Calculated properties

| crystal | space group | functional | result |
|---|---|---|---|
| potassium palladium sulfide K2PdS2 | Immm | r2SCAN | m*_DOS (electrons) 3.4 m0; conduction band effective density of states Nc at 300 K 1.6e+20 per cm³; energy difference between the first and second conduction bands 2.70 eV; mh 1.8 m0; density-of-states mass md* for holes 7.6 m0; VB effective density of states at 300 K 5.2e+20 per cm³ |
| In2FeTe3Se | P1 | r²SCAN+rVV10 | m*_DOS (electrons) 1.6 m0; conduction band effective density of states Nc at 300 K 5.2e+19 per cm³; energy separation to the next conduction band of the same spin 0.36 eV; mh 3.3 m0; density-of-states mass md* for holes 3.9 m0; VB effective density of states at 300 K 2e+20 per cm³ |
| lithium silver manganese bromide LiAgMn2Br6 | R3 | r²SCAN+U+rVV10 | m*_DOS (electrons) 0.30 m0; conduction band effective density of states Nc at 300 K 4.2e+18 per cm³; energy separation to the next conduction band of the same spin 0.44 eV; energy offset to the CBM of the other spin channel 0.01 eV; mh 3.7 m0; density-of-states mass md* for holes 3.4 m0 |
| magnesium zinc molybdenum nitride MgZn2MoN4 | I-42m | r2SCAN | m*_DOS (electrons) 0.70 m0; conduction band effective density of states Nc at 300 K 1.5e+19 per cm³; energy difference between the first and second conduction bands 0.70 eV; mh 1.1 m0; density-of-states mass md* for holes 1.8 m0; VB effective density of states at 300 K 6.1e+19 per cm³ |
| C14H11LiO4 | P-1 | r²SCAN+rVV10 | m*_DOS (electrons) 2.6 m0; conduction band effective density of states Nc at 300 K 1.1e+20 per cm³; energy difference between the first and second conduction bands 0.02 eV; mh 3.5 m0; density-of-states mass md* for holes 7.1 m0; VB effective density of states at 300 K 4.7e+20 per cm³ |
| quartz (silicon dioxide) | P3221 | r2SCAN | m*_DOS (electrons) 0.50 m0; conduction band effective density of states Nc at 300 K 8.8e+18 per cm³; energy difference between the first and second conduction bands 3.34 eV; mh 4.8 m0; density-of-states mass md* for holes 12 m0; VB effective density of states at 300 K 1e+21 per cm³ |
| thallium silver neptunium selenide TlAgNpSe3 | Cmcm | r²SCAN+rVV10 | m*_DOS (electrons) 6.4 m0; conduction band effective density of states Nc at 300 K 4e+20 per cm³; energy separation to the next conduction band of the same spin 0.00 eV; mh 2.1 m0; density-of-states mass md* for holes 1.8 m0; VB effective density of states at 300 K 5.9e+19 per cm³ |
| SrBi2IrO6 | P21/c | r2SCAN | m*_DOS (electrons) 9.7 m0; conduction band effective density of states Nc at 300 K 7.6e+20 per cm³; energy separation to the next conduction band of the same spin 0.00 eV; mh 2.7 m0; density-of-states mass md* for holes 3.5 m0; VB effective density of states at 300 K 1.7e+20 per cm³ |
| Mg3SrSiN4 | I41/a | r2SCAN | m*_DOS (electrons) 0.34 m0; conduction band effective density of states Nc at 300 K 4.9e+18 per cm³; energy difference between the first and second conduction bands 0.22 eV; mh 2.5 m0; density-of-states mass md* for holes 4.1 m0; VB effective density of states at 300 K 2.1e+20 per cm³ |
| K2Cr4O13 | Pc | r2SCAN | m*_DOS (electrons) 9.4 m0; conduction band effective density of states Nc at 300 K 7.2e+20 per cm³; energy difference between the first and second conduction bands 0.00 eV; density-of-states mass md* for holes 26 m0; VB effective density of states at 300 K 3.3e+21 per cm³; valence-band separation Ev1 − Ev2 0.00 eV |
| thallium mercury fluoride TlHg3F7 | C2/m | r2SCAN | m*_DOS (electrons) 3.1 m0; conduction band effective density of states Nc at 300 K 1.4e+20 per cm³; energy difference between the first and second conduction bands 1.57 eV; mh 2.8 m0; density-of-states mass md* for holes 3.0 m0; VB effective density of states at 300 K 1.3e+20 per cm³ |
| calcium zinc fluoride Ca4Zn3F14 | P-62m | r2SCAN | m*_DOS (electrons) 0.58 m0; conduction band effective density of states Nc at 300 K 1.1e+19 per cm³; energy difference between the first and second conduction bands 2.33 eV; mh 8.8 m0; density-of-states mass md* for holes 16 m0; VB effective density of states at 300 K 1.6e+21 per cm³ |